Calculated properties

Compound & Space group & Case & Theory & WF [eV] \\
\hline
Ti$_{2}$VC$_{2}$ & C2/m & (001) surface, 5.5 Å film & DFT (PBEsol) & 3.1 \\
Co$_{2}$Pt & C2/m & (100) surface, 3.9 Å film & DFT (r2SCAN) & 4.6 \\